With HSE06 + spin-orbit coupling, we obtain for tetragonal SnGa<sub>2</sub>MgAs<sub>4</sub> (space group I-42m, tetragonal) a carrier concentration n = p in the undoped material at 600 K of 1.9e+14 per cm³ and a carrier concentration n = p in the undoped material at 900 K of 1.5e+16 per cm³.
Calculations on zinc-blende InP (space group F-43m) with HSE06 + spin-orbit coupling yield a carrier concentration n = p in the undoped material at 900 K of 3.1e+15 per cm³.
With r2SCAN + spin-orbit coupling, we obtain for tetragonal CdAg<sub>2</sub>O<sub>4</sub> (space group I4<sub>1</sub>/amd, tetragonal) (remark: The undoped crystal's own electrons and holes change the coefficient by 10 μV/K or more up to 10¹⁸ per cm³ at 600 K and up to 10²⁰ at 900 K, and the second set's often at heavier doping and lower temperature too. Those values, of which some even have their sign reversed, hang on the gap, and on giving electrons and holes the same relaxation time. r2SCAN usually makes a gap too narrow. HSE06 gives these bands a gap of 1.99 eV) a carrier concentration n = p in the undoped material at 600 K of 2.9e+17 per cm³ and a carrier concentration n = p in the undoped material at 900 K of 7.1e+18 per cm³.
With HSE06 + spin-orbit coupling, we obtain for tetragonal GaCaN (space group P4/nmm, tetragonal) a carrier concentration n = p in the undoped material at 300 K of 3.2e+21 per cm³, a carrier concentration n = p in the undoped material at 600 K of 3.2e+21 per cm³ and a carrier concentration n = p in the undoped material at 900 K of 3.2e+21 per cm³.
Calculations on orthorhombic PtLi<sub>2</sub>H<sub>2</sub> (space group Immm, orthorhombic) with r2SCAN + spin-orbit coupling (remark: The undoped crystal's own electrons and holes change the coefficient by 10 μV/K or more up to 10²¹ per cm³ at 300 K, up to 10²¹ at 600 K and up to 10²¹ at 900 K, and the second set's often at heavier doping and lower temperature too. Those values hang on the overlap, and on giving electrons and holes the same relaxation time. r2SCAN can close a real gap. HSE06 gives these bands no gap) yield a carrier concentration n = p in the undoped material at 300 K of 1.2e+21 per cm³, a carrier concentration n = p in the undoped material at 600 K of 1.2e+21 per cm³ and a carrier concentration n = p in the undoped material at 900 K of 1.3e+21 per cm³.
Calculations on cubic ordered InAs<sub>0.875</sub>P<sub>0.125</sub> (space group F-43m, cubic) with HSE06 + spin-orbit coupling yield a carrier concentration n = p in the undoped material at 300 K of 1.6e+14 per cm³, a carrier concentration n = p in the undoped material at 600 K of 5.1e+16 per cm³ and a carrier concentration n = p in the undoped material at 900 K of 4.8e+17 per cm³.
Calculations on Au3P11 (space group Cm) with HSE06 + spin-orbit coupling yield a carrier concentration n = p in the undoped material at 600 K of 1.4e+15 per cm³ and a carrier concentration n = p in the undoped material at 900 K of 9.3e+16 per cm³.
With HSE06 + spin-orbit coupling, we obtain for anti-K2NiF4-type Sr<sub>4</sub>Sb<sub>2</sub>O a carrier concentration n = p in the undoped material at 900 K of 7.6e+15 per cm³.
Calculations on tetragonal ordered Mg<sub>0.2</sub>Hg<sub>0.8</sub>Te (space group I-4m2, tetragonal) with r2SCAN + spin-orbit coupling (remark: The undoped crystal's own electrons and holes change the coefficient by 10 μV/K or more up to 10¹⁹ per cm³ at 300 K, up to 10¹⁹ at 600 K and up to 10²⁰ at 900 K, and the second set's often at heavier doping and lower temperature too. Those values, of which some even have their sign reversed, hang on the gap, and on giving electrons and holes the same relaxation time. r2SCAN usually makes a gap too narrow. HSE06 gives these bands a gap of 0.22 eV) yield a carrier concentration n = p in the undoped material at 300 K of 6.5e+17 per cm³, a carrier concentration n = p in the undoped material at 600 K of 2.9e+18 per cm³ and a carrier concentration n = p in the undoped material at 900 K of 7.2e+18 per cm³.
With r2SCAN + spin-orbit coupling, we obtain for tetragonal CdBaPF (space group P4/nmm, tetragonal) a carrier concentration n = p in the undoped material at 900 K of 1.1e+16 per cm³.
Calculations on monoclinic Cu<sub>2</sub>GeS<sub>3</sub> (space group Cc, monoclinic) with r2SCAN + spin-orbit coupling (remark: The undoped crystal's own electrons and holes change the coefficient by 10 μV/K or more up to 10¹⁹ per cm³ at 600 K and up to 10¹⁹ at 900 K, and the second set's often at heavier doping and lower temperature too. Those values, of which some even have their sign reversed, hang on the gap, and on giving electrons and holes the same relaxation time. r2SCAN usually makes a gap too narrow. HSE06 gives these bands a gap of 1.20 eV) yield a carrier concentration n = p in the undoped material at 300 K of 2.1e+15 per cm³, a carrier concentration n = p in the undoped material at 600 K of 5.3e+17 per cm³ and a carrier concentration n = p in the undoped material at 900 K of 6e+18 per cm³.
Calculations on tetragonal Bi<sub>2</sub>Ca<sub>2</sub>Sr<sub>2</sub>O (space group I4/mmm, tetragonal) with r2SCAN + spin-orbit coupling (remark: The undoped crystal's own electrons and holes change the coefficient by 10 μV/K or more up to 10¹⁸ per cm³ at 900 K, and the second set's often at heavier doping and lower temperature too. Those values hang on the gap, and on giving electrons and holes the same relaxation time. r2SCAN usually makes a gap too narrow. HSE06 gives these bands a gap of 0.76 eV) yield a carrier concentration n = p in the undoped material at 300 K of 3.5e+13 per cm³, a carrier concentration n = p in the undoped material at 600 K of 4.2e+16 per cm³ and a carrier concentration n = p in the undoped material at 900 K of 6.3e+17 per cm³.